Calculated properties

When WTiS3Se (No. 160) is calculated with GFN1-xTB (tight binding) (remark: doubtful: it relaxed to a cell whose proportions differ from the given one's by over 8%), the density of states within about 0.2 eV of the Fermi level is 0.741 states/eV per atom, the shear modulus (Hill average) is 24.18 GPa, the Young's modulus (Hill average) is 64.00 GPa, the elastic constant C11 is 164.1 GPa, the elastic constant C12 is 42.70 GPa and the elastic constant C13 is 18.34 GPa.
We ran PBEsol on SnNiAu (No. 189) and found that its density of states within about 0.2 eV of the Fermi level is 0.530 states/eV per atom.
We ran r2SCAN on NbZr4N4 (No. 87) (using the Ti4NbN4 cell parameters) and found that its density of states within about 0.2 eV of the Fermi level is 0.308 states/eV per atom, its shear modulus (Hill average) is 214.4 GPa, its Young's modulus (Hill average) is 563.5 GPa, its elastic constant C11 is 867.5 GPa, its elastic constant C12 is 358.6 GPa and its elastic constant C13 is 242.1 GPa.
We ran HSE06 on Co3HfB2 (No. 191) and found that its density of states within about 0.2 eV of the Fermi level is 0.225 states/eV per atom.
When ZrScN (No. 187) is calculated with rMS-RPBEl, the density of states within about 0.2 eV of the Fermi level is 0.361 states/eV per atom.
We ran r2SCAN on ZnCa2Si (No. 225) and found that its density of states within about 0.2 eV of the Fermi level is 0.241 states/eV per atom, its mean Fermi velocity is 4.396 10⁵ m/s, its shear modulus (Hill average) is 34.26 GPa, its Young's modulus (Hill average) is 81.84 GPa, its elastic constant C11 is 78.64 GPa and its elastic constant C12 is 27.67 GPa.
When 1T-niobium ditelluride (-1.6% uniaxial strain parallel to [11-20]) is calculated with HSE06+D3(BJ), the density of states within about 0.2 eV of the Fermi level is 0.488 states/eV per atom, the mean Fermi velocity is 5.905 10⁵ m/s, the energy relative to the unstrained cell is 2.339 meV/atom and the uniaxial stress, positive in tension is -1.936 GPa.
When SnNiRu2 (No. 123) is calculated with LDA, the density of states within about 0.2 eV of the Fermi level is 0.699 states/eV per atom, the mean Fermi velocity is 3.537 10⁵ m/s, the shear modulus (Hill average) is 110.8 GPa, the Young's modulus (Hill average) is 289.6 GPa, the elastic constant C11 is 441.8 GPa and the elastic constant C12 is 89.11 GPa.